{"formula": "Ga atom occupying an Ti site in amorphous Ru₅₀Ti₅₀", "case": "mean of the per-site values", "xc": "RPBE on r2SCAN geometries", "remark": "not checked against measurements; a learned potential made the glass; only 1 site gave a value", "E_sub with μ_Ga and μ_Ti set to the bulk elements [eV]": 0.09}